We ran PBEsol on GeSi2N4 in Imma (+1.2% uniaxial strain along [100]) and found that its E_strained − E_unstrained is 2.043 meV/atom and its uniaxial tensile stress (negative in compression) is 6.313 GPa.

When strontium ruthenium tin oxide (Sr2RuSnO6) in I4/m (+4.5% uniaxial strain along [110]) is calculated with PBEsol, the c is 8.021 Å, the density ρ is 6.285 g/cm³, the mean nearest-neighbour (NN) spacing is 2.112 Å, the shortest Sn–neighbor distance in the first coordination shell is 2.033 Å, the longest center-to-vertex distance in the Sn coordination polyhedron is 2.131 Å and the average transverse strain is -1.011 %.

When ordered Mg0.6Zn0.4O in C2/m (-1.6% biaxial strain in the (001) plane) is calculated with rigid-ion Morse (force field), the volume is 9.1 Å^3/atom.

When TiMo in Cmmm (-2.4% uniaxial strain along [010], other dimensions held) is calculated with EAM (force field) (remark: doubtful: it relaxed to a cell whose proportions differ from the given one's by over 8%), the E_strained − E_unstrained is 8.861 meV/atom and the uniaxial tensile stress (negative in compression) is -7.340 GPa.

When Na3YCl6 in Fm-3m is calculated with SCAN (remark: doubtful: it includes the strain energy of another functional's geometry), the formation enthalpy is -2.16 eV atom⁻¹.

We ran PBE on L12 AuAg3 in Pm-3m (remark: doubtful: it includes the strain energy of another functional's geometry) and found that its relative energy E_rel (reference: R-3m structure) is -19.66 meV/atom.

When CsTiICl2 in P4/mmm is calculated with PBE, the net spin moment is 0.40 Bohr magnetons per atom.

We ran PBEsol on Sc2GaAlO6 in P-6m2 (+1.5% biaxial strain in the (10-10) plane) and found that its c is 11.79 Å, its density ρ is 4.328 g/cm³, its mean nearest-neighbour (NN) spacing is 1.948 Å, its shortest Al–neighbor distance in the first coordination shell is 1.873 Å, its longest center-to-vertex distance in the Al coordination polyhedron is 1.886 Å and its ε⊥ (normal to the (10-10) plane) is -1.381 %.